First-principles data

Compound	Symmetry	Functional	Heat of formation [eV per atom]	lab value
rhombohedral BiFeO3	-	DFT-r2SCAN	-1.48	-
RbAg2SbS4	P3_221, #154	rVV10	-0.41	-
CoP2	P2_1/c, #14	LAK	-0.28	-
Cs2ZnSn3Se8	P2_12_12_1, #19	MS2	-0.71	-
HfAu2	I4/mmm	PET-OMat (a learned potential that was trained on PBE), at its own relaxed structure and not DFT's	-0.61	-
α-SnS	Pnma, #62	DFT-HSE06	-0.43	formation enthalpy = -24.3 kcal/mol, or -0.527 eV/atom (298 K)
TlPbI3	Cmcm, #63	optB86b-vdW	-0.64	-
Heusler Mn2VGa	Fm-3m	vdW-DF2	-0.12	-
rhombohedral B4C	R-3m	revTPSS	-0.03	formation enthalpy = -71 kJ/mol, or -0.147 eV/atom (298 K)
anglesite (PbSO4)	Pnma	DFT-PBEsol	-1.52	formation enthalpy = -919.94 kJ/mol (anglesite, 298 K)
PdPb2	I4/mcm, #140	optB88-vdW	-0.19	-
NaCl-type YbTe	-	BLYP	-1.56	-
pyrophanite (MnTiO3)	R-3	r²SCAN+rVV10	-2.88	formation enthalpy = -1358.5 kJ/mol (298 K)
LiSrAl3N4	P-1	DFT-PBEsol	-1.24	-
EuSe2	I4/mcm, #140	rev-vdW-DF2	-1.43	-
K3Cu3Th2S7	Cmcm, #63	RPBE	-1.29	-
hexagonal YInO3	P6_3cm, #185	HSEsol	-2.76	-
Sc5Ge3	P6_3/mcm, #193	rev-vdW-DF2	-0.88	-
cubic Y2O3	Ia-3	HSE06+D3	-3.82	formation enthalpy = -1905.3 kJ/mol (298 K)
Mn2Mo3O8	P63mc	PBE0	-2.00	-
RbY(TeO3)2	Pnma, #62	DFT-PBE	-1.87	-
MoSi2-type OsAl2	-	HSE06+D3	-0.76	-
tetragonal KHF2	-	vdW-DF3-opt2	-2.38	formation enthalpy = -920 kJ/mol (298 K)
MgCu2-type ZrFe2	-	r²SCANh	-0.15	formation enthalpy = -75 kJ/mol